First-principles data

| formula | space group | case | theory | remark | result | experimental value |
|---|---|---|---|---|---|---|
| Li2ReCl6 | R-3 | - | rVV10 | - | ΔEf -1.38 eV/atom | - |
| SrCuSb | P-6m2 | - | SCAN | - | atomic volume 25.9 Å^3/atom | - |
| V2NSb | P63/mmc | in the unit cell of V2NAs | TPSS | - | density of states within about 0.2 eV of the Fermi energy 0.998 states/eV per atom | - |
| MnIrCo4 | F-43m | - | DFT-r2SCAN | - | density of states within about 0.2 eV of the Fermi energy 0.683 states/eV per atom; max. atomic spin moment ms 3.771 μB | - |
| V2InC | P63/mmc | - | PET-MAD-S 1.6 (machine-learned potential) | - | atomic volume 13.3 Å^3/atom | - |
| L12 Pt3Pb | Pm-3m | - | sX-LDA | - | density of states within about 0.2 eV of the Fermi energy 0.138 states/eV per atom | - |
| YPtInAl4 | P4/mmm | - | MS-B86bl | - | atomic volume 19.3 Å^3/atom | - |
| D022 MoNi3 | - | - | DFT-PBEsol | - | C13 204.3 GPa; C33 364.8 GPa; C44 152.7 GPa; isotropic Poisson ratio (VRH) 0.317; polycrystalline P-wave velocity 6.402 km s⁻¹; transverse wave speed cT in a polycrystalline solid 3.313 km s⁻¹ | - |
| LaCoH6 | R-3m | (0001) in-plane biaxial strain of -1.5%, no out-of-plane cell relaxation | DFT-PBEsol | - | low-frequency dielectric constant 26.3 | - |
| magnesium germanium phosphide (MgGeP2) | I-42d | under uniaxial strain of +1.6% in the [001] direction | DFT-HSE06 | - | computed minimum direct band gap 2.245 eV | unstrained MgGeP2 (sphalerite, F-43m): band gap 2.0 eV |
| Ca2RhNiZn | Imm2 | at 9 GPa | DFT-r2SCAN | without LO-TO splitting | highest-frequency Γ mode without LO–TO splitting 258 cm⁻¹ | - |
| CsKYInCl6 | R3 | - | r2SCAN+D3(BJ) | doubtful | mh* (harmonic average over directions) 1.144 m0 | - |